First-principles data

r²SCAN gives an In atom (bonded to 5 O; 3.47 Å from the defect) at an O vacancy with one H 2.0 Å away (charge -1; as H on metal; the missing O was bonded to 3 In; the metals nearest to the vacant site are In at 1.7 Å, In at 1.7 Å, In at 2.2 Å, Ga at 3.6 Å and Ga at 3.6 Å) in a-In–Ga–Zn–O with cation ratio In:Ga:Zn = 3:1:2 (remark: not checked against measurements; a learned potential made the glass; metals trap two of the electrons, and in HSE06 such forms are almost never as stable as charge +1; without the cell's charged background, about 0.2 eV higher per unit of positive charge; with the core hole its sign may differ) an initial-state contribution to the In 1s binding energy shift from the average over In atoms in the defect-free film of 0.19 eV and an In 1s binding energy shift without final-state effects, relative to the same atom in the absence of the defect of -0.01 eV. r²SCAN predicts that an In atom (bonded to 5 O; 3.66 Å from the defect) at an O vacancy holding one H (charge -1; as H on metal; the missing O was bonded to 2 Ga; nearest metals Ga at 1.4 Å, Ga at 1.7 Å, Ga at 2.6 Å, In at 2.9 Å and In at 3.5 Å) in amorphous In-Ga-O with In:Ga = 1:2 (remark: not checked against measurements; a learned potential made the glass; metals trap two of the electrons, and in HSE06 such forms are almost never as stable as charge +1; without the cell's charged background, about 0.2 eV higher per unit of positive charge; with the core hole its sign may differ) has an initial-state contribution to the In 1s binding energy shift from the average over In atoms in the defect-free film of 0.46 eV and an In 1s binding energy shift without final-state effects, relative to the same atom in the absence of the defect of -0.17 eV. r²SCAN predicts that an In atom (bonded to 5 O; to 4 O without the defect; 2.72 Å from the defect) at interstitial H (charge -1; as a hydroxyl; nearest metals In at 2.6 Å, In at 2.7 Å, In at 2.7 Å, In at 2.7 Å and In at 2.7 Å) in a-In–Ga–Zn–O with cation ratio In:Ga:Zn = 4:1:1 (remark: not checked against measurements; a learned potential made the glass; the structure isn't a minimum in HSE06; it may ionize in a larger cell; metals trap two of the electrons, and in HSE06 such forms are almost never as stable as charge +1; without the cell's charged background, about 0.2 eV higher per unit of positive charge; with the core hole its sign may differ) has an initial-state contribution to the In 1s binding energy shift from the average over In atoms in the defect-free film of 0.14 eV and an In 1s binding energy shift without final-state effects, relative to the same atom in the absence of the defect of -0.06 eV. r²SCAN gives an In atom (with a share of the trapped electrons; neighbours O at 2.17, 2.20 and 2.36 Å; nearest metal Zn at 2.91 Å; 2.06 Å from the defect) at an O vacancy holding one H (charge -1; as H on metal; the missing O was bonded to 2 In and 2 Zn; nearest metals Zn at 1.7 Å, Zn at 2.0 Å, In at 2.1 Å, In at 2.1 Å and In at 3.1 Å) in a-In–Ga–Zn–O with cation ratio In:Ga:Zn = 1:1:2 (remark: not checked against measurements; a learned potential made the glass; it may ionize in a larger cell; metals trap two of the electrons, and in HSE06 such forms are almost never as stable as charge +1; without the cell's charged background, about 0.2 eV higher per unit of positive charge; with the core hole its sign may differ) an initial-state contribution to the In 1s binding energy shift from the average over In atoms in the defect-free film of 0.25 eV and an In 1s binding energy shift without final-state effects, relative to the same atom in the absence of the defect of 0.14 eV. r²SCAN gives an In atom (bonded to 6 O; 3.48 Å from the defect) at an O vacancy (charge 0; the missing O was bonded to 1 In and 2 Zn; nearest metals Zn at 1.7 Å, In at 1.8 Å, Zn at 2.4 Å, In at 3.5 Å and In at 3.5 Å) in amorphous In-Zn oxide (In:Zn = 2:1) (remark: not checked against measurements; a learned potential made the glass; includes a lasting rearrangement of the glass; with the core hole its sign may differ) an initial-state contribution to the In 1s binding energy shift from the average over In atoms in the defect-free film of 0.32 eV and an In 1s binding energy shift without final-state effects, relative to the same atom in the absence of the defect of 0.17 eV. r²SCAN predicts that an In atom (bonded to 6 O; 2.60 Å from the defect) at interstitial H (charge -1; as a hydroxyl; nearest metals Zn at 2.4 Å, Ga at 2.4 Å, In at 2.6 Å, In at 2.8 Å and Zn at 3.0 Å) in a-In–Ga–Zn–O with cation ratio In:Ga:Zn = 2:1:3 (remark: not checked against measurements; a learned potential made the glass; metals trap two of the electrons, and in HSE06 such forms are almost never as stable as charge +1; without the cell's charged background, about 0.2 eV higher per unit of positive charge; with the core hole its sign may differ) has an initial-state contribution to the In 1s binding energy shift from the average over In atoms in the defect-free film of 0.07 eV and an In 1s binding energy shift without final-state effects, relative to the same atom in the absence of the defect of 0.11 eV. r²SCAN gives an In atom (neighbours O at 2.15, 2.18, 2.21, 2.23, 2.24 and 2.29 Å; nearest metal Zn at 3.14 Å; 2.35 Å from the defect) at interstitial H (charge +1; as a hydroxyl; nearest metals In at 2.4 Å, Zn at 2.5 Å, Zn at 2.6 Å, In at 2.6 Å and In at 2.6 Å) in a-In–Ga–Zn–O with cation ratio In:Ga:Zn = 3:1:1 (remark: not checked against measurements; a learned potential made the glass; without the cell's charged background, about 0.2 eV higher per unit of positive charge; with the core hole its sign may differ) an initial-state contribution to the In 1s binding energy shift from the average over In atoms in the defect-free film of 0.30 eV and an In 1s binding energy shift without final-state effects, relative to the same atom in the absence of the defect of 0.39 eV. r²SCAN gives an In atom (bonded to 6 O; 3.85 Å from the defect) at an O vacancy holding two H (charge 0; as two H on metals; the missing O was bonded to 1 In, 2 Ga and 1 Zn; nearest metals Ga at 1.7 Å, Zn at 1.8 Å, In at 2.2 Å, Ga at 3.1 Å and In at 3.7 Å) in a-In–Ga–Zn–O with cation ratio In:Ga:Zn = 2:1:1 (remark: not checked against measurements; a learned potential made the glass; with the core hole its sign may differ) an initial-state contribution to the In 1s binding energy shift from the average over In atoms in the defect-free film of -0.43 eV and an In 1s binding energy shift without final-state effects, relative to the same atom in the absence of the defect of 0.09 eV. r²SCAN predicts that an In atom (bonded to 6 O; 2.78 Å from the defect) at interstitial H (charge -1; as a hydroxyl; nearest metals Zn at 2.5 Å, Zn at 2.7 Å, In at 2.8 Å, In at 2.8 Å and In at 2.9 Å) in amorphous In-Zn-O with In:Zn = 5:1 (remark: not checked against measurements; a learned potential made the glass; it may ionize in a larger cell; metals trap two of the electrons, and in HSE06 such forms are almost never as stable as charge +1; without the cell's charged background, about 0.2 eV higher per unit of positive charge; with the core hole its sign may differ) has an initial-state contribution to the In 1s binding energy shift from the average over In atoms in the defect-free film of 0.44 eV and an In 1s binding energy shift without final-state effects, relative to the same atom in the absence of the defect of 0.42 eV. r²SCAN gives an In atom (bonded to 5 O; to 6 O without the defect; 1.91 Å from the defect) at an O vacancy with one H 3.1 Å away (charge -1; as H on metal; the missing O was bonded to 4 In; the metals nearest to the vacant site are In at 1.7 Å, In at 1.9 Å, In at 2.2 Å, In at 3.1 Å and In at 3.7 Å) in a-In–Ga–Zn–O with cation ratio In:Ga:Zn = 10:1:1 (remark: not checked against measurements; a learned potential made the glass; it may ionize in a larger cell; metals trap two of the electrons, and in HSE06 such forms are almost never as stable as charge +1; without the cell's charged background, about 0.2 eV higher per unit of positive charge; with the core hole its sign may differ) an initial-state contribution to the In 1s binding energy shift from the average over In atoms in the defect-free film of 0.19 eV and an In 1s binding energy shift without final-state effects, relative to the same atom in the absence of the defect of 0.20 eV. r²SCAN predicts that an In atom (bonded to 6 O; 2.12 Å from the defect) at an O vacancy (charge +2; the missing O was bonded to 2 In, 1 Ga and 1 Zn; nearest metals Ga at 2.0 Å, In at 2.1 Å, Zn at 2.2 Å, In at 2.2 Å and In at 3.4 Å) in a-In–Ga–Zn–O with cation ratio In:Ga:Zn = 3:2:1 (remark: not checked against measurements; a learned potential made the glass; without the cell's charged background, about 0.2 eV higher per unit of positive charge; with the core hole its sign may differ) has an initial-state contribution to the In 1s binding energy shift from the average over In atoms in the defect-free film of -0.19 eV and an In 1s binding energy shift without final-state effects, relative to the same atom in the absence of the defect of 0.19 eV. r²SCAN gives an In atom (bonded to 6 O; 2.41 Å from the defect) at an O vacancy holding one H (charge -1; as H on metal; the missing O was bonded to 3 In and 1 Ga; nearest metals Ga at 2.0 Å, In at 2.3 Å, In at 2.3 Å, In at 2.4 Å and Ga at 2.8 Å) in a-In–Ga–Zn–O with cation ratio In:Ga:Zn = 2:3:1 (remark: not checked against measurements; a learned potential made the glass; it may ionize in a larger cell; metals trap two of the electrons, and in HSE06 such forms are almost never as stable as charge +1; includes a lasting rearrangement of the glass; without the cell's charged background, about 0.2 eV higher per unit of positive charge; with the core hole its sign may differ) an initial-state contribution to the In 1s binding energy shift from the average over In atoms in the defect-free film of -0.10 eV and an In 1s binding energy shift without final-state effects, relative to the same atom in the absence of the defect of -0.19 eV. r²SCAN gives an In atom (bonded to 6 O; 2.44 Å from the defect) at interstitial H (charge -1; as a hydroxyl; nearest metals In at 2.4 Å, In at 2.5 Å, In at 2.7 Å, In at 2.9 Å and In at 2.9 Å) in amorphous form of In2O3 (remark: not checked against measurements; a learned potential made the glass; it may ionize in a larger cell; metals trap two of the electrons, and in HSE06 such forms are almost never as stable as charge +1; includes a lasting rearrangement of the glass; without the cell's charged background, about 0.2 eV higher per unit of positive charge; with the core hole its sign may differ) an initial-state contribution to the In 1s binding energy shift from the average over In atoms in the defect-free film of -0.01 eV and an In 1s binding energy shift without final-state effects, relative to the same atom in the absence of the defect of -0.27 eV. r²SCAN predicts that an In atom (bonded to 6 O; 3.64 Å from the defect) at an O vacancy holding one H (charge +1; as H on metal; the missing O was bonded to 2 In and 2 Zn; nearest metals Zn at 1.9 Å, In at 2.1 Å, Zn at 2.6 Å, In at 3.0 Å and In at 3.6 Å) in amorphous In-Zn oxide (In:Zn = 1:1) (remark: not checked against measurements; a learned potential made the glass; without the cell's charged background, about 0.2 eV higher per unit of positive charge; with the core hole its sign may differ) has an initial-state contribution to the In 1s binding energy shift from the average over In atoms in the defect-free film of -0.06 eV and an In 1s binding energy shift without final-state effects, relative to the same atom in the absence of the defect of -0.03 eV. r²SCAN predicts that an In atom (with a share of the trapped electrons; neighbours O at 2.14, 2.19, 2.30, 2.31 and 2.33 Å; nearest metal Ga at 2.73 Å; 1.95 Å from the defect) at an O vacancy holding one H (charge -1; as H on metal; the missing O was bonded to 2 In and 1 Ga; nearest metals Ga at 1.6 Å, In at 1.9 Å, In at 2.4 Å, In at 3.1 Å and Ga at 3.1 Å) in amorphous In-Ga oxide (In:Ga = 2:1) (remark: not checked against measurements; a learned potential made the glass; metals trap two of the electrons, and in HSE06 such forms are almost never as stable as charge +1; without the cell's charged background, about 0.2 eV higher per unit of positive charge; with the core hole its sign may differ) has an initial-state contribution to the In 1s binding energy shift from the average over In atoms in the defect-free film of 0.08 eV and an In 1s binding energy shift without final-state effects, relative to the same atom in the absence of the defect of 0.23 eV. r²SCAN gives an In atom (with a share of the trapped electrons; neighbours O at 2.06, 2.17, 2.35 and 2.48 Å; nearest metal In at 2.73 Å; 4.89 Å from the defect) at interstitial H (charge -1; as a hydroxyl; nearest metals Zn at 2.6 Å, In at 2.7 Å, Ga at 2.8 Å, Zn at 2.8 Å and In at 2.8 Å) in a-In–Ga–Zn–O with cation ratio In:Ga:Zn = 5:1:6 (remark: not checked against measurements; a learned potential made the glass; it may ionize in a larger cell; metals trap two of the electrons, and in HSE06 such forms are almost never as stable as charge +1; without the cell's charged background, about 0.2 eV higher per unit of positive charge; with the core hole its sign may differ) an initial-state contribution to the In 1s binding energy shift from the average over In atoms in the defect-free film of -0.01 eV and an In 1s binding energy shift without final-state effects, relative to the same atom in the absence of the defect of -0.17 eV. r²SCAN gives an In atom (bonded to 5 O; to 6 O without the defect; 3.87 Å from the defect) at interstitial H (charge -1; as H on metal; nearest metals In at 1.8 Å, In at 2.0 Å, Ga at 2.9 Å, In at 3.1 Å and In at 3.3 Å) in amorphous In-Ga-O with In:Ga = 3:1 (remark: not checked against measurements; a learned potential made the glass; usually not the lowest form at this charge; without the cell's charged background, about 0.2 eV higher per unit of positive charge; with the core hole its sign may differ) an initial-state contribution to the In 1s binding energy shift from the average over In atoms in the defect-free film of -0.05 eV and an In 1s binding energy shift without final-state effects, relative to the same atom in the absence of the defect of 0.07 eV. r²SCAN predicts that an In atom (bonded to 4 O; to 5 O without the defect; 3.70 Å from the defect) at an O vacancy with two H 4.0 and 5.8 Å away (charge +2; as one H on metal and a hydroxyl; the missing O was bonded to 3 Ga; the metals nearest to the vacant site are Ga at 2.1 Å, Ga at 2.2 Å, Ga at 2.6 Å, Ga at 2.8 Å and Ga at 3.0 Å) in amorphous In-Ga-O with In:Ga = 1:5 (remark: not checked against measurements; a learned potential made the glass; includes a lasting rearrangement of the glass; without the cell's charged background, about 0.2 eV higher per unit of positive charge; with the core hole its sign may differ) has an initial-state contribution to the In 1s binding energy shift from the average over In atoms in the defect-free film of 0.59 eV and an In 1s binding energy shift without final-state effects, relative to the same atom in the absence of the defect of 0.08 eV. r²SCAN predicts that an In atom (with a share of the trapped electrons; neighbours O at 2.16, 2.19 and 2.40 Å; H at 2.00 Å; nearest metal In at 2.84 Å; 1.63 Å from the defect) at an O vacancy holding one H (charge -1; as H on metal; the missing O was bonded to 3 In and 1 Zn; nearest metals In at 1.6 Å, In at 2.0 Å, Zn at 2.3 Å, In at 2.7 Å and In at 3.6 Å) in amorphous In-Zn oxide (In:Zn = 1:3) (remark: not checked against measurements; a learned potential made the glass; it may ionize in a larger cell; metals trap two of the electrons, and in HSE06 such forms are almost never as stable as charge +1; without the cell's charged background, about 0.2 eV higher per unit of positive charge; with the core hole its sign may differ) has an initial-state contribution to the In 1s binding energy shift from the average over In atoms in the defect-free film of 0.18 eV and an In 1s binding energy shift without final-state effects, relative to the same atom in the absence of the defect of 0.20 eV. r²SCAN predicts that an In atom (bonded to 5 O; 3.96 Å from the defect) at an O vacancy with one H 2.4 Å away (charge -1; as H on metal; the missing O was bonded to 2 In and 2 Zn; the metals nearest to the vacant site are In at 1.8 Å, Zn at 2.2 Å, In at 2.4 Å, Zn at 2.4 Å and Zn at 3.5 Å) in amorphous In-Zn-O with In:Zn = 1:2 (remark: not checked against measurements; a learned potential made the glass; it may ionize in a larger cell; metals trap two of the electrons, and in HSE06 such forms are almost never as stable as charge +1; without the cell's charged background, about 0.2 eV higher per unit of positive charge; with the core hole its sign may differ) has an initial-state contribution to the In 1s binding energy shift from the average over In atoms in the defect-free film of -0.22 eV and an In 1s binding energy shift without final-state effects, relative to the same atom in the absence of the defect of 0.00 eV. r²SCAN gives an In atom (bonded to 5 O; 2.75 Å from the defect) at an O vacancy with one H 2.6 Å away (charge -1; as H on metal; the missing O was bonded to 2 In and 2 Zn; the metals nearest to the vacant site are In at 1.6 Å, In at 2.0 Å, Zn at 2.2 Å, Zn at 2.3 Å and Ga at 3.4 Å) in low-density amorphous InGaZnO4 (5.24 g/cm³) (remark: not checked against measurements; a learned potential made the glass; metals trap two of the electrons, and in HSE06 such forms are almost never as stable as charge +1; without the cell's charged background, about 0.2 eV higher per unit of positive charge; with the core hole its sign may differ) an initial-state contribution to the In 1s binding energy shift from the average over In atoms in the defect-free film of -0.12 eV and an In 1s binding energy shift without final-state effects, relative to the same atom in the absence of the defect of -0.05 eV.